Q: What does HSE06 hybrid DFT give for the (010) surface of PbSn2Te3 [Immm] (9.5 Å film)?
A: The electron affinity is 3.63 eV.

Task: estimate the DFT (PBEsol) result for a substitutional Ag impurity at the Cu site (Ag(Cu)) in HgBa2CuO4 [P4/mmm, #123] (1 in 4).
Answer: substitution energy 1.26 eV

Q: What does DFT (PBEsol) give for the (100) surface of PdNi2 [Immm] (6.5 Å film)?
A: The density of states within about 0.2 eV of the Fermi level is 1.805 states/eV per atom, the spin polarisation near the Fermi level is -75.87 % and the largest spin moment on one atom is 0.809 μB.

Q: What does BEEF-vdW give for CrRuFeGe [R3m] (remark: doubtful: the moment doesn't fit the electron count, so bands are partly filled on this k-mesh)?
A: The largest spin moment on one atom is 2.038 μB.

Q: What does r²SCAN+D3(BJ) give for a two-dimensional crystal of ErSCl [Pmmn, #59] (1 layer)?
A: The largest spin moment on one atom is 2.882 μB.

Q: What does DFT (PBEsol) give for Fr6Ga8Sn [Cm, #8] (close pair)?
A: The interaction energy of the pair (negative for attraction) is 0.114 eV.

Q: What does r2SCAN meta-GGA give for the (010) surface of AgCoF4 [Cmmm] (3.6 Å film) (remark: not the ground state)?
A: The ionization potential is 7.22 eV.

Task: estimate the PBEsol+DMFT result for a substitutional Pb impurity at the Ti site (Pb(Ti)) in 1T-TiSe2 (1 in 9).
Answer: largest lasting moment of a d shell in the paramagnet 0.049 μB and largest instantaneous moment of a d shell 1.468 μB

Task: estimate the r2SCAN meta-GGA result for a neutral Zn-on-In antisite in ZrRhZnIn [F-43m] (32-atom cell).
Answer: mean outward shift of the defect site's first shell of neighbours -0.115 Å and largest shift of a host atom 0.179 Å

Task: estimate the r²SCAN+rVV10 result for a neutral Pd self-interstitial (Pd(i)) in MnPt4PdAs [P4/mmm, #123] (28-atom cell, from the pure elements).
Answer: formation energy 1.67 eV

Q: What does DFT (PBEsol) give for Pd4AuZn5 [P4/mmm, #123]?
A: The lowest optical phonon at the zone centre (negative if imaginary) is 45.77 cm⁻¹.

Task: estimate the DFT-LDA result for CdSiAsP [I212121] (remark: doubtful: it includes the strain energy of another functional's geometry).
Answer: energy of mixing from CdSiP2 and CdSiAs2 in the I-42d structure 5.831 meV/atom